DFT results

r2SCAN gives ordered Si0.5Sn0.25Ge0.25 (space group P-4m2) a G_H of 50.76 GPa, a polycrystalline Young's modulus (Hill) of 123.3 GPa, an E_mix (ref. SiSn and SiGe, both F-43m) of 40.02 meV atom⁻¹, a Poisson's ratio from the Hill-averaged bulk and shear moduli of 0.215, a polycrystalline longitudinal sound velocity of 5.734 km s⁻¹ and a shear sound speed (polycrystalline) of 3.455 km s⁻¹.